Q: What does DFT (r2SCAN) give for La₂O₅Te₂Ti₂ (space group I4/mmm)?
A: The formation energy is -2.90 eV/atom.

Q: What does DFT (r2SCAN) give for potassium antimony hexafluoride (KSbF₆) (space group P3̄1c)?
A: The formation energy is -2.76 eV/atom.

Q: What does DFT (PBE) give for BaPd (space group Pm3̄m)?
A: The formation energy is -0.49 eV/atom.

Task: estimate the r2SCAN+rVV10 result for Cs₅I₃Se (space group P6₃cm).
Answer: formation energy -1.56 eV/atom

Q: What does DFT (r2SCAN) give for CrF₂OTl (space group P4/mmm)?
A: The formation energy is -2.18 eV/atom.

Task: estimate the r2SCAN+U result for CeF₄LaTe (space group R3m).
Answer: formation energy -3.89 eV/atom

Task: estimate the DFT (r2SCAN) result for La2CrReN6 (space group Fm-3m).
Answer: formation energy -0.85 eV/atom

Task: estimate the r2SCAN+rVV10 result for NaOH·2H₂O (space group I4mm).
Answer: formation energy -1.15 eV/atom

Task: estimate the DFT (r2SCAN) result for PdSn (space group Pnma) (spin polarisation off).
Answer: formation energy -0.51 eV/atom

Q: What does DFT (r2SCAN) give for AlBa₂N₄Ta (space group I4̄)?
A: The formation energy is -1.31 eV/atom.

Task: estimate the DFT (PBE) result for cubic perovskite F₃HgRb.
Answer: formation energy -1.96 eV/atom

Task: estimate the r2SCAN+U+rVV10 result for CrO(OH) (space group Cmc21).
Answer: formation energy -1.91 eV/atom
Experimentally, Cr2O3(H2O) (phase not stated) has a formation enthalpy of -358 kcal/mol, or -1.94 eV/atom (298 K).

Q: What does r2SCAN+rVV10 give for strontium perchlorate (Sr(ClO₄)₂) (space group C2/c)?
A: The formation energy is -0.78 eV/atom.
Experiment gives Sr(ClO4)2 (phase not stated) a formation enthalpy of -772.8 kJ/mol (298 K).

Task: estimate the r2SCAN+rVV10 result for BiBr₃Xe (space group I4₁32).
Answer: formation energy -0.68 eV/atom

Q: What does r2SCAN+rVV10 give for Gd2GeCl2 (space group P-3m1)?
A: The formation energy is -1.91 eV/atom.

Task: estimate the DFT (r2SCAN) result for Au3In8Pb (space group Pm-3m).
Answer: formation energy -0.19 eV/atom

Q: What does hybrid DFT (HSE06) give for AgAuO2 (space group P21/c)?
A: The formation energy is -0.05 eV/atom.

Q: What does r2SCAN+D4 give for F₁₁O₂P₃ (space group P1) (spin polarisation off)?
A: The formation energy is -2.70 eV/atom.

Task: estimate the DFT (r2SCAN) result for brownmillerite GaO₅ScSr₂.
Answer: formation energy -3.08 eV/atom

Q: What does DFT (r2SCAN) give for Ba₃S₄SnSrTe (space group P4/nmm)?
A: The formation energy is -1.97 eV/atom.

Q: What does DFT (PBE) give for Ni₂SmZn (space group R3̄m)?
A: The formation energy is -0.39 eV/atom.

Task: estimate the DFT (r2SCAN) result for CeAg3Al6 (space group P6/mmm).
Answer: formation energy -0.16 eV/atom

Q: What does vdW-DF3-opt2 give for dipotassium monoxide (K₂O) (space group R3̄m)?
A: The formation energy is -1.15 eV/atom.
When K2O (Fm-3m) is measured, the formation enthalpy is -361.5 kJ/mol (298 K).

Task: estimate the r2SCAN+rVV10 result for RbF·2H₂O (space group I4/mcm).
Answer: formation energy -1.53 eV/atom